Crystal	Symmetry	System	Theory	Result
Nb8Ta	I4/mmm	Ca in dilute solid solution	r2SCAN	calcium heat of solution 2.80 eV; E_sol(Ca) at the solubility limit 2.80 eV; Ca solute misfit volume ΔV 9.0 Å3
Heusler InAu2Sc	-	-	r2SCAN+rVV10	degree of elongation of the equilibrium particle shape 1; flatness of the Wulff polyhedron 1; largest {hkl} Wulff area fraction 35 %; area-weighted mean surface energy from the Wulff construction 1.363 J/m²; energy of formation of a 5 nm nanocrystal -0.491 eV per atom; ECS sphericity 0.97
A15 PtTa3	-	-	r2SCAN	volume 17.2 Å3/atom
Ti2ZrO6	P42/mnm	neutral zirconium vacancy (V_Zr)	r2SCAN	change in total cell magnetization due to one vacancy 0.00 μ_B
Cu6GdNaO8	Pm-3	-	r2SCAN+U	volume 10.7 Å3/atom
CuGaTeSe	I212121	-	an optimally tuned hybrid (PBE-based, with a spin-orbit correction)	excess of the minimum direct energy gap over Eg as predicted by the optimally tuned hybrid 0.00 eV
V2SiO5	I41/amd	-	a search for hops corrected in HSE06 (with a learned potential, which alone relaxed some or all structures)	lowest barrier to long-range interstitial Cu migration with the HSE06 hybrid functional 1.407 eV
Co2O5P	I41/amd	neutral oxygen vacancy (V_O), under oxygen-rich conditions	r2SCAN	energy of formation 2.06 eV